## Al3 Lu9 O2 in P-3m1
HSE06 results
calculated Eg: 0.00 eV